| Crystal | Space group | System | Theory | Remark | Result |
|---|---|---|---|---|---|
| pristine Cu(111) | - | reaction [C6H6N]* + Hf(OtBu)4 → OtBu* + [C6H6N]Hf(OtBu)3 (Hf(OtBu)4 = tetrakis(tert-butoxo)hafnium) at a full inhibitor layer of aniline (bound by aniline → C6H6N* + ½ H2; 5.4 per nm²), surface cell area 1.48 nm² | rev-vdW-DF2//r2SCAN+rVV10 | not checked against measurements; a surface atom is drawn up, over an unknown barrier; an inhibitor lifts off the surface, over an unknown barrier; an unconfirmed saddle | E_TS − E(separated reactants) 1.53 eV; activation energy E_a referenced to the adsorbed state 2.17 eV |
| Al2O3 | R-3c | α-Al2O3 structure type, subjected to tensile hydrostatic stress | r2SCAN | past the first instability in r2SCAN | stiffness of the softest long-wavelength acoustic mode at 10% mean linear strain -12.1 GPa |
| Bi vacancy in freestanding monolayer BiOCl | - | - | dielectric-dependent range-separated hybrid r2SCAN | such values missed their lab check | ε(-/2-) − E_v 2.17 eV; E_c − ε(-/2-) 2.76 eV; CTL (-1/-2) w.r.t. vacuum -6.64 eV |
| gaseous SiBrI | - | name: bromoiodosilylene | ωB97X-D3(BJ) | - | Si partial atomic charge (Hirshfeld) 0.21 e; Br partial atomic charge (Hirshfeld) -0.12 e; I partial atomic charge (Hirshfeld) -0.09 e |
| gas-phase ion-pair formation e⁻ + disilazane → SiH3NHSiH2⁺ + H⁻ + e⁻ | - | - | ωB97M-V//ωB97X-D3(BJ) | not checked against measurements | thermodynamic threshold (T = 0 K) 9.63 eV |
| pristine W(110) | - | reaction MoO2Cl2 → MoOCl2* + O* at a full inhibitor layer of butylphosphonic acid (bound by BuPO3H2 → PC4H10O3* + ½ H2; 5.4 per nm²), surface cell area 1.48 nm² | optB88-vdW//r2SCAN+rVV10 | not checked against measurements; other bonds change too; the inhibitors move aside, over an unknown barrier | ΔE_r for forming the adsorbed products from the non-interacting reactants -0.62 eV |
| gaseous RuCl3(OH) | - | name: trichloro(hydroxo)ruthenium | r2SCAN-D4//ωB97X-D3(BJ) | not checked against measurements | vertical ionization potential 9.04 eV; adiabatic ionization energy 8.97 eV; vertical electron affinity EA_v 2.36 eV; adiabatic electron affinity (EA_a) 3.79 eV; E(neutral) − E(anion) at the anion's equilibrium geometry 3.98 eV |
| fourth transition state in the aqueous cleavage of the Si-O bond of Si(OH)2F-OSiH3 (a cluster model of SiO2) by water (helped by acetic acid) | - | 3 further explicit waters, etchant at 1 mol/L, associative path; at this point: Si-O breaks | B3LYP-D4/C-PCM | - | silicon–oxygen separation along the bond to the leaving group 2.204 Å; magnitude of the imaginary wavenumber 131 cm⁻¹ |